1. freestanding rutile-type GeO2 (P42/mnm) nanosheet with (101) faces and a thickness of 4 cation layers, no adsorbates: r2SCAN+rVV10 (remark: not checked against measurements; the k-mesh can miss a band edge) electron affinity (from the bulk band edge, mean of both faces) 5.29 eV
2. the gas-phase dissociation HfCl2(NMe2)⁺ → HfCl(NMe2) + Cl⁺: ωB97M-V//ωB97X-D3(BJ) (remark: not checked against measurements; the spin-orbit correction may lower a closed shell slightly too much) dissociation energy at 0 K 11.35 eV
3. hybrid organosilica glass (SiCOH) with CH2 substituted for one in four bridging oxygens (simulation cell Si32C16O48H32), one CO molecule, bottleneck geometry for a single cell: centre to nearest atom of the empty glass 2.46 Å, ring composition 7 Si and 7 O, shortest guest–glass separation C···O 2.69 Å: transition-state theory on r2SCAN+rVV10 (remark: not checked against measurements; the glass is a bond-switching model; uncertain by an order of magnitude or more; a real film may be far more permeable) log10 of the permeability in mol/(m s Pa) (that cell's, dilute gas, 25 °C) -22.1, log10 of the permeability in mol/(m s Pa) (that cell's, dilute gas, 200 °C) -19.6, log10 of the permeability in mol/(m s Pa) (that cell's, dilute gas, 400 °C) -18.3
4. amorphous In-Ga-Zn-O (In:Ga:Zn = 5:1:6), O atom (bonded to 2 In, 1 Ga and 1 Zn; to 1 In, 1 Ga and 1 Zn without the defect; 2.73 Å from the defect) at an O vacancy holding one H (charge -1; as H on metal; the missing O was bonded to 1 In, 1 Ga and 2 Zn; nearest metals Zn at 2.0 Å, In at 2.1 Å, Zn at 2.3 Å, Ga at 2.4 Å and Zn at 2.9 Å): HSE06 on r2SCAN geometries (remark: such values missed their lab check; a learned potential made the glass; it may ionize in a larger cell; metals trap two of the electrons, and in HSE06 such forms are almost never as stable as charge +1) quadrupole coupling C_Q of ¹⁷O 4.02 MHz
5. interstitial H in amorphous Ga2O3, charge +1, as a hydroxyl whose O is bonded to Ga at 1.94 Å, Ga at 1.97 Å, with the next O 2.74 Å from H: r²SCAN (remark: a learned potential made the glass; this method's wavenumbers just missed their lab check) harmonic O-H stretch wavenumber 3713 cm-1, O-H bond length 0.968 Å, Bader charge of H 0.60 e
6. AlMe2(OiPr) adsorbed on a free monolayer of MoS2, adsorbed as the whole molecule, 0.72 per square nanometre: r2SCAN+rVV10 net Bader charge on the adsorbate 0.03 e, vacuum level shift on adsorption 0.09 eV
7. rutile TiO2 with 1 Gd for Ti and 1 F for O in 8 formula units, lowest arrangement found, stress-free, space group P1: r2SCAN+rVV10 (remark: not checked against measurements) mean bond length of Ti 1.930 Å, shortest bond of Ti 1.776 Å, effective coordination number of Ti 5.3, largest displacement of Ti from its ideal site 0.28 Å, mean bond length of Gd 2.232 Å, shortest bond of Gd 2.186 Å
8. α-GeTe, Ru_{Ge}: HSE (remark: spin-orbit coupling matters here, and is left out; less sure for a partly filled d or f shell; this method missed its lab check) transition level above valence band (0/-3) 0.42 eV, transition level below conduction band (0/-3) 0.31 eV
9. reaction Ta(N(CH3)2)5(NH2)* → Ta(N(CH3)2)4(NH2)* + N(CH3)2* on N-terminated ε-TaN(10-11): harmonic transition-state theory on optB88-vdW//rev-vdW-DF2 (remark: the same calculation in rev-vdW-DF2 missed its lab check on barriers) log10 of the forward rate constant in s⁻¹ (200 °C) 10.4, log10 of the forward rate constant in s⁻¹ (300 °C) 10.8, log10 of the forward rate constant in s⁻¹ (400 °C) 11.1, log10 of the backward rate constant in s⁻¹ (300 °C, per site at unit coverages) -14.0
10. RuAl (Pm-3m), free-standing 1.94 nm thick (100) film, 13 atomic layers, both faces Al-terminated: r²SCAN (remark: not checked against measurements) excess energy over the bulk crystal (0 K, surplus atoms referred to Al metal) 0.056 eV/atom, excess energy per nominal surface area (0 K, surplus atoms referred to Al metal) 0.65 J/m²
11. reaction Al(C2H5)3(g) + 1/4 [CuCl]4(g) → Cu(s) + Al(C2H5)2Cl(g) + 1/2 C2H4(g) + 1/2 C2H6(g): ωB97M-V with measured sublimation enthalpies (remark: this method missed its lab check) reaction enthalpy at 298 K -1.12 eV
12. Ni vacancy on Si-terminated fluorite NiSi2(111), ideal surface with the energetically preferred termination: r²SCAN (remark: this method missed its lab check on pure metals' adatoms; a lower path may exist; a lower form of the defect may exist; this ideal face wouldn't be stable in equilibrium) migration barrier 1.90 eV
13. gaseous PbCl2⁺, doublet, cation of: lead dichloride: ωB97X-D3(BJ) Hirshfeld charge on the Pb atom 0.95 e, Hirshfeld charge on each Cl atom 0.03 e, Hirshfeld spin population on the Pb atom -0.01, Hirshfeld spin population on each Cl atom 0.51
14. corundum (Al2O3), Mn_{Al}, q = -1, S = 5/2, without phonon–carrier scattering, n_def = 1×10²⁰ cm⁻³: PBEsol (partly with r2SCAN force constants) + T-matrix and Boltzmann transport (remark: the same calculation in r2SCAN missed its lab check on dopants that give free carriers; the defect's scattering is probably a little low; leaves out scattering by the defect's spin or reorientation) lattice thermal conductivity at 300 K (perpendicular to c) 29.7 W/(m K), lattice thermal conductivity at 300 K (along c) 29.7 W/(m K)
15. sinoite (Si2N2O), Sn_{Si}, total magnetic moment 0 μB for q = 0 and 1 μB for q = -1: r²SCAN (remark: one charge is never the lowest (negative U); such barriers missed their lab check, and real ones can be far lower) classical capture barrier from the configuration-coordinate curves (electron capture at charge 0) 0.01 eV, Marcus capture barrier (electron capture at charge 0) 0.01 eV, classical capture barrier from the configuration-coordinate curves (hole capture at charge -1) 1.99 eV, Marcus capture barrier (hole capture at charge -1) 1.16 eV
16. the gas-phase reaction Y(mmp)3 → Y(mmp)2 + mmp, mmp: 1-methoxy-2-methyl-2-propoxo: a collision-limit estimate on ωB97M-V//PBE0-D3(BJ) (remark: not checked against measurements; the functionals disagree widely) log10 of an upper bound on the high-pressure rate constant in s⁻¹ (200 °C) -40.5, log10 of an upper bound on the high-pressure rate constant in s⁻¹ (300 °C) -29.7, log10 of an upper bound on the high-pressure rate constant in s⁻¹ (400 °C) -22.2